Computed values

We ran DFT (PBEsol) on Ba2AlNbO6 [Fm-3m, #225] (+2% uniaxial deformation along [111]) and found that its computed bandgap energy is 3.01 eV.
When BeZnTe2 [R3m, #160] is calculated with HSE06 hybrid DFT, the computed bandgap energy is 2.56 eV.
When ordered BaS0.5Se0.5 [P4/mmm, #123] is calculated with SCAN0, the computed bandgap energy is 3.86 eV.
We ran MN12-SX on InGa2 [Fd-3m, #227] (keeping the MgGa2 lattice) and found that its computed bandgap energy is 0.00 eV.
When HfSnO4 [Pmmm, #47] is calculated with DSH, the computed bandgap energy is 5.03 eV.
When VInF3 [Pm-3m, #221] (-3% biaxial strain parallel to (111)) is calculated with HSE06 hybrid DFT, the computed bandgap energy is 2.32 eV.
When ordered SnSe0.2Te0.8 [R-3m, #166] (keeping the Pb5SeTe4 lattice) is calculated with MVS, the computed bandgap energy is 0.45 eV.
We ran mBEEF on Cs2KMoF6 [Fm-3m, #225] and found that its computed bandgap energy is 3.19 eV.
We ran PBEsol+SOC on Fe2Si [P-3m1] and found that its computed bandgap energy is 0.00 eV.
When HgGa2Se4 (defect chalcopyrite, I-4) is measured, the band gap is 1.95 eV (298 K). We ran HSE06 hybrid DFT on HgGa2Se4 [P-42m, #111] and found that its computed bandgap energy is 1.56 eV.
We ran r²SCAN-L on BaPt4Cd [F-43m, #216] (-1% biaxial strain parallel to (001)) and found that its computed bandgap energy is 0.00 eV.
We ran HSE06 hybrid DFT on Ba2SrNSb [P4/mmm, #123] and found that its computed bandgap energy is 0.32 eV.